First-principles data

Calculations on tetragonal CdTl₂GePo₄ [I-42m] with r²SCAN+rVV10 yield a ratio of bulk modulus to shear modulus of 2.19, a longitudinal wave speed cL of 2.19 km s⁻¹, a sound velocity vT (shear mode) of 1.17 km s⁻¹, a mean acoustic wave velocity of 1.30 km s⁻¹, a Debye temperature of 121 K and a minimum phonon thermal conductivity of 0.24 W/m-K.

Calculations on orthorhombic YInTe₂ [Pmmn] with r²SCAN+rVV10 yield an Y–Te nearest-neighbor distance of 3.02 Å and an In–Te nearest-neighbor distance of 3.23 Å.

With r²SCAN+SOC, we obtain for rhombohedral Rb₂K₂ZnSb₂ [R-3m] a spin-splitting energy ΔE (VB) of 0.00 meV, an α (VB spin splitting) of 0.00 eV Å, an energy separation of the spin-split conduction bands of 0.00 meV and a conduction-band spin-splitting coefficient α of 0.00 eV Å.

Calculations on orthorhombic RbTeF₅ [Pnma] with r²SCAN yield a Te–F nearest-neighbor distance of 1.90 Å and a Rb–F nearest-neighbor distance of 2.88 Å.

With r²SCAN+U, we obtain for trigonal Rb₃Np(PO₄)₂ [P-3m1] a cell volume per atom of 17.2 Å^3/atom.

Calculations on monoclinic Sr₂Ni₅Ge₄ [C2/m] with r²SCAN yield an average QTAIM charge of Sr of 1.39 e, an average QTAIM charge of Ni of -0.25 e and an average QTAIM charge of Ge of -0.38 e.

With r²SCAN, we obtain for tetragonal ThFe₄Al₈ [I4/mmm] a magnetization M of 0.00 μB/atom.

Calculations on hexagonal NaBaBi [P-62m] with r²SCAN+rVV10 yield an occupation n_5p per Ba atom of 6.0, a Ba 5p-band center vs. VBM (occupied states) of -13.68 eV, an occupation n_6s per Bi atom of 1.8, a Bi 6s-band center vs. VBM (occupied states) of -9.61 eV, an occupation n_6p per Bi atom of 4.9 and a Bi 6p-band center vs. VBM (occupied states) of -1.07 eV.